Task: estimate the LAK ΔSCF on r²SCAN geometries result for an O atom (neighbours Zn at 1.92 Å (which has 4 O), Zn at 1.94 Å (4 O), Zn at 1.95 Å (4 O), Zn at 2.14 Å (4 O); 2.42 Å from the defect) at interstitial H (charge -1; as H on metal; nearest metals Zn at 1.6 Å, Zn at 1.7 Å, Zn at 2.7 Å, Zn at 2.7 Å and Zn at 2.8 Å) in amorphous In-Zn oxide (In:Zn = 1:5) (remark: not checked against measurements; a learned potential made the glass; usually not the lowest form at this charge; without the cell's charged background, about 0.2 eV higher per unit of positive charge).
Answer: ΔBE(O 1s) relative to the O mean in the defect-free film -0.27 eV

Task: estimate the transition-state theory on ωB97M-V//r²SCAN+rVV10 result for the reaction Ru(PhEt)(Et-chd·H)* + H2 → RuH(PhEt)(Et-chd·H)* + H* (with that H on an atom that held the fragment) on methylated amorphous SiO2 (a model of SiOCH), with 2.8 Si-CH3 and 1.4 OH per nm², carrying the product of O-H* + Ru(PhEt)(Et-chd) → O-Ru(PhEt)(Et-chd·H)* (1.45 nm² slab cell, gas phase at 10 Pa) (remark: not checked against measurements; a by-product's leaving isn't counted; a lower path may exist; a product has no bond to the surface, and might desorb; one patch of a glass that a learned potential made; other bonds change too; the product can fall back, so it assumes a further step that takes 1 s; the slab may have a lower form).
Answer: log₁₀ of the net reaction rate per surface site (s⁻¹) at 150 °C, side reactions ignored -10.8, log₁₀ of the net reaction rate per surface site (s⁻¹) at 250 °C, side reactions ignored -8.2, log₁₀ of the net reaction rate per surface site (s⁻¹) at 350 °C, side reactions ignored -6.6 and log₁₀ of the net reaction rate per surface site (s⁻¹) at 450 °C, side reactions ignored -6.8

Q: What does ωB97M-V/SMD//B3LYP-D4 give for the second transition state in the aqueous cleavage of the Ge-O bond of GeF3-OSiH3 (a cluster model of SiGe's oxide) by HCl (3 further explicit waters, etchant at 1 mol/L, its parts already together, associative path; at this point: Ge-O forms and H transfer)?
A: The Ge-O WBO (bond to leaving group) is 0.65, the IAO partial charge of the central Ge is 1.70 e and the leaving O atom charge (IAO) is -0.94 e.

Task: estimate the r2SCAN result for Cr on Si's site in beta-Si3N4 in P63/m (in its lowest form at each charge) (remark: the supercell may bias an open shell's anisotropy; not checked against measurements).
Answer: sensitivity of the defect formation energy to biaxial tensile strain in the (001) plane, charge state -1, electron chemical potential at the VBM -102 meV/%, minimum ∂E_form/∂ε over orientations, uniaxial tension along [100] with lateral relaxation, charge state -1, Fermi level at E_v -54 meV/% and formation energy change per unit tensile strain under [100] uniaxial stress, highest value over orientations, q = -1, E_F at the valence band maximum -10 meV/%

Q: What does PW6B95-D3(BJ)//ωB97X-D3(BJ) give for the gas-phase reaction of Ru(CO)₄ with Si₂H₆ giving the oxidative-addition product Ru(SiH₃)₂(CO)₄ (remark: the same calculation in ωB97M-V missed its lab check on transition metals' reaction enthalpies)?
A: The ΔH_r(T = 298 K) is -168.6 kJ mol⁻¹.

Q: What does r2SCAN give for CoSi₂ (fluorite, C1), Σ11 (113)[1-10] symmetric tilt GB, As on Si site (solute at the most compressed Si site of the GB, 1 atom per 0.94 nm²) (remark: not checked against measurements)?
A: The segregation energy relative to a substitutional site in bulk CoSi₂ (negative = favorable segregation) is 0.36 eV.

Task: estimate the LAK on r²SCAN geometries result for an O atom (bonded to 1 In and 3 Zn; to 2 In and 2 Zn without the defect; 3.54 Å from the defect) at an O vacancy (charge +2; the missing O was bonded to 1 In and 3 Zn; nearest metals Zn at 2.1 Å, In at 2.2 Å, Zn at 2.7 Å, Zn at 2.8 Å and Ga at 3.3 Å) in amorphous InGaZnO₄ with a low mass density of 5.53 g cm⁻³ (remark: such values missed their lab check; a learned potential made the glass; the sign means little, as η is near 1).
Answer: C_Q (e²qQ/h) of ¹⁷O 1.36 MHz

Task: estimate the scalar-relativistic PBE0 result for the isolated neutral Br–Ru diatomic system (lowest-energy electronic solution found, vs. two non-interacting atoms) (remark: not checked against measurements).
Answer: interatomic potential energy U(r) at r = 2.2 Å -2.998 eV

Q: What does PBE0-D3(BJ)//ωB97X-D3(BJ) give for the gas-phase dissociative ionization e⁻ + triazole → C2H2N3⁺ (SMILES C1=NC=N[N]1) + H + 2 e⁻ (parent molecule: 1,2,4-triazole) (remark: a ground state's spin is unsure)?
A: The thermochemical reaction threshold ΔE(0 K) is 14.75 eV.

Q: What does r²SCAN+rVV10 give for a vacuum-separated Hf₀.₅Zr₀.₅O₂ (001) slab containing 6 cation layers and constructed from the monoclinic structure (space group P21/c) (Hf/Zr in alternate layers, double-sided adsorption, 4 H₂O per side, cell area 27 Å²) (remark: not checked against measurements; some molecules are loosely bound and turn easily; sensitive to the arrangement of H)?
A: The mean QTAIM charge of the cations in cation plane 1 from the surface with the higher vacuum level is 2.67 e, the mean QTAIM charge of the cations in cation plane 2 from the surface with the higher vacuum level is 2.66 e, the mean QTAIM charge of the cations in cation plane 3 from the surface with the higher vacuum level is 2.66 e, the mean QTAIM charge of the cations in cation plane 4 from the surface with the higher vacuum level is 2.66 e, the mean QTAIM charge of the cations in cation plane 5 from the surface with the higher vacuum level is 2.67 e and the mean QTAIM charge of the cations in cation plane 6 from the surface with the higher vacuum level is 2.68 e.

Task: estimate the r²SCAN+rVV10 result for one Ti atom on free-standing monolayer 1T-TiS2 with two S vacancies, one in each face and as close as they can be (remark: this method missed its lab check; includes a lasting relaxation of the sheet; the empty opening is metastable).
Answer: binding energy at the most stable site, relative to the free atom (positive = bound) 5.16 eV, saddle-point energy for permeation relative to the free atom -4.12 eV, most favourable site energy per Ti atom relative to bulk Ti -0.29 eV, ΔE_TS for passing through the sheet (ref. bulk Ti) 0.75 eV, energy at the most stable site relative to an adatom on the pristine sheet 0.29 eV and transition-state energy of through-layer migration, adatom on the pristine layer as reference 1.32 eV

Q: What does PBE0-D3(BJ)//ωB97X-D3(BJ) give for the gas-phase dissociative ionization e⁻ + BMe2Cl → BMe2 + Cl⁺ + 2 e⁻ (remark: not checked against measurements)?
A: The thermochemical reaction threshold ΔE(0 K) is 18.25 eV.

Q: What does r2SCAN give for an O atom (bonded to 3 Ga and 1 Zn; 3.13 Å from the defect) at an O vacancy (charge +2; the missing O was bonded to 2 Ga and 1 Zn; nearest metals Zn at 2.2 Å, Ga at 2.3 Å, Ga at 2.6 Å, Zn at 3.3 Å and Zn at 3.5 Å) in amorphous oxide with a metal composition of In:Ga:Zn = 1:2:1 (remark: not checked against measurements; a learned potential made the glass; without the cell's charged background, about 0.2 eV higher per unit of positive charge; with the core hole its sign may differ)?
A: The O 1s BE shift (initial state only) vs. mean O BE of the defect-free film is 0.78 eV and the initial-state oxygen 1s core-electron binding energy minus that of the same atom without the defect is 0.21 eV.

Task: estimate the r²SCAN+rVV10 result for an isolated W adatom on a pseudomorphic Al monolayer on Ru(0001) (remark: functionals disagree on its spin; the added element's arrangement is assumed).
Answer: shortest adatom–Al bond length at the global-minimum site 2.45 angstrom, vertical distance above the outermost atom of the clean surface, at the minimum-energy site 1.82 angstrom and absolute Hirshfeld spin moment of the adatom at its most stable site 2.03 μ_B

Q: What does PBEsol ΔSCF on r²SCAN geometries give for interstitial Al (Alᵢ) in corundum (aluminium oxide) (charge -1, atom: O with 4 Al at 1.82 to 1.95 Å and 2 O at 2.32 to 2.38 Å, 1.9 Å from the defect) (remark: such values missed their lab check)?
A: The change in oxygen 1s binding energy from its perfect-crystal value is -1.30 eV.

Task: estimate the HISS + one-dimensional multiphonon theory with HSE06 coupling result for antisite Ga on the N sublattice (GaN) in wurtzite gallium(III) nitride (net spin moment: 2 μB for charge +2, 3 μB for charge +1) (remark: other routes probably dominate; depends on where the coupling is taken; such values missed their lab check badly, and real capture can be far faster).
Answer: electron capture cross-section σ_n at 300 K via direct multiphonon emission, defect charge q = +2 before capture 4.3e-23 cm²

Q: What does r²SCAN with HSE06 band edges give for a substitutional Ru dopant (RuSi) in c-silicon (optimal growth conditions for doping, Ru at -1.7 eV and Si at 0 eV on a chemical-potential scale where the pure elements are 0) (remark: not checked against measurements)?
A: The E_f(q = 0, E_F = E_VBM) is 2.64 eV, the E_f(q = -1, E_F = E_VBM) is 3.87 eV, the E_f(q = -2, E_F = E_VBM) is 5.34 eV and the defect formation energy E^f for a mid-gap Fermi level is 2.64 eV.

Q: What does PBE0-D3(BJ)/SMD//B3LYP-D4 give for Si–Si acid hydrolysis of Si(SiH₃)(OH)₂-SiH₃ (silicon cluster model, aqueous, with H₃O⁺) (3 additional explicit water molecules, 1 M etchant, direct pathway without adduct formation) (remark: this method missed its lab check; probably too high, as the hydronium must stay beside the bond)?
A: The ΔG(separated reactants → reactant complex) at 25 °C is 23.8 kJ mol⁻¹, the ΔG_TS vs. isolated reactants (Si–O formation + Si–Si scission + 3 H transfers, T = 25 °C) is 135.3 kJ mol⁻¹ and the product-complex free energy at 25 °C, referenced to the free reactants is -52.1 kJ mol⁻¹.

Q: What does LAK on r²SCAN geometries give for an O atom (bonded to 1 Ga and 3 Zn; 3.79 Å from the defect) at interstitial H (charge -1; as a hydroxyl; nearest metals Zn at 2.4 Å, Zn at 2.5 Å, Ga at 2.8 Å, Ga at 2.9 Å and Zn at 2.9 Å) in amorphous oxide with a metal composition of In:Ga:Zn = 1:3:6 (remark: such values missed their lab check; a learned potential made the glass; it may ionize in a larger cell; metals trap two of the electrons, and in HSE06 such forms are almost never as stable as charge +1)?
A: The C_Q (e²qQ/h) of ¹⁷O is -2.03 MHz.

Task: estimate the RPBE ΔSCF on r²SCAN+rVV10 geometries result for a surface Al atom (bonded to 6 Ru and Al, and to F of the adsorbate; 0.2 Å above the adsorbate-free surface's top heavy atom; one of 2 alike) beside intact adsorbed MoF6 on bare RuAl(110) (coverage 1.00 per nm²) (remark: its lab check passed, but had no case like this; partly dissociated, with a bond stretched by over 18%; at best metastable, as a reacted form is lower).
Answer: aluminum 2p3/2 core-electron binding energy shift (ΔCEBE) from the same level in the substrate 0.70 eV

Task: estimate the r²SCAN with HSE06 band edges + a polaron self-interaction correction result for Ga on Ge's site in α-quartz GeO2 in P3121 (remark: such peaks were too low in GaN; this method missed its lab check on levels).
Answer: peak photon energy emitted if electron capture by the 0 charge state is radiative 2.01 eV

Task: estimate the ωB97M-V//r²SCAN+rVV10 result for the reaction [C11H19O2]* + HfCl4 → Cl* + [C11H19O2]HfCl3* at a full inhibitor layer of 2,2,6,6-tetramethyl-3,5-heptanedione (enol) (bound by Hthd + OH* → C11H19O2* + H2O; 1.7 per nm²) on amorphous HfO₂ film surface with an areal OH density of 6.7/nm² (1.19 nm² surface unit cell) (remark: not checked against measurements; an unconfirmed saddle; one patch of a glass that a learned potential made).
Answer: transition-state energy referenced to the reactants at infinite separation -0.60 eV and barrier height measured from the adsorbed state -0.05 eV

Task: estimate the ωB97X-D3(BJ) result for gaseous AlMe2(SH) (name: dimethyl(sulfanyl)aluminium).
Answer: Hirshfeld atomic charge of Al 0.54 e, Hirshfeld group charge of each methyl ligand -0.18 e and net charge on the sulfhydryl group from Hirshfeld population analysis -0.18 e

Q: What does HSE06 give for an N vacancy near the interface of Si4O5N2 on Si(001) (0.1 Å into the amorphous Si4O5N2 from interface 2, at a site bonded to 3 Si) (remark: one site in one model; a metastable level; the defect moves or rebonds away from this site; this method missed its lab check)?
A: The +1/0 trap level above the silicon valence band edge is 1.06 eV, the (+1/0) charge transition level below the CBM of Si is 0.07 eV, the E(+1/0) − E_V, with E_V of amorphous Si₄O₅N₂ is 3.28 eV and the trap level (+1/0) below E_C of a-Si₄O₅N₂ is 2.73 eV.